Hg2Ho (P6/mmm) by r2SCAN → net non-4f spin moment including spin–orbit interaction 0.17 μB per formula unit
Mn6PrSn6 (Immm) by r2SCAN → net non-4f spin moment including spin–orbit interaction 2.28 μB per formula unit
Ge6Os7Tm4 (Im-3m) by r2SCAN → net non-4f spin moment including spin–orbit interaction 0.09 μB per formula unit
Sm5Tl3 (I4/mcm) by r2SCAN → net non-4f spin moment including spin–orbit interaction 0.93 μB per formula unit
Pr5Sn4 (Pnma) by r2SCAN → net non-4f spin moment including spin–orbit interaction 0.64 μB per formula unit
ErHg2 (P6/mmm) by r2SCAN → net non-4f spin moment including spin–orbit interaction 0.14 μB per formula unit
Ho5Bi3 (Pnma) by r2SCAN+rVV10 → net non-4f spin moment including spin–orbit interaction 0.30 μB per formula unit